{"compound": "VLuO4", "space_group": "#15", "system": "point defect Sc_Lu, 1-in-4 replacement", "method": "HSE06", "remark": "doubtful: it includes the strain energy of another functional's geometry", "substitution energy [eV]": 0.69}
{"compound": "SnPb4S5", "space_group": "#12", "system": "point defect As_S (next to 5 Pb and 1 Sn), 1-in-15 replacement", "method": "PET-MAD-S 1.6 (machine-learned potential)", "substitution energy [eV]": 1.32}
{"compound": "AuPS2", "system": "point defect V_P^0 in a sheet, 32-atom supercell", "method": "HSE06", "remark": "doubtful", "ionization energy [eV]": 6.02}
{"compound": "AlPd2", "space_group": "#62", "system": "point defect Zn_Al, 1-in-8 replacement", "method": "MACE-MPA-0 (machine-learned potential)", "substitution energy [eV]": 1.07}